First-principles data

TiN in Fm-3m, B step (close-packed, with a triangular microfacet) on the N-ended (111) surface, unreconstructed, one layer high, from the vicinal (553) surface with terraces 11.2 Å wide, lowest-energy edge termination in PBEsol at midway chemical potentials, whose least coordinated atom is N with 3 neighbours, with 0.67 fewer N atoms per period than the crystal and its terraces would have by LDA on rescaled PBEsol geometries (remark: such dipoles came out smaller than the few measured ones) -> step dipole moment per period (positive if it lowers the work function) 1.518 D